{"formula": "UMoO5", "sg": "C2/c", "xc": "r2SCAN+U", "electron effective mass m* [mₑ]": 2.90}
{"formula": "mercuric telluride (HgTe)", "sg": "Pnma, #62", "xc": "r2SCAN+rVV10", "electron effective mass m* [mₑ]": 0.16, "experiment": "HgTe (zincblende, F-43m): electron mass 0.028 m_e"}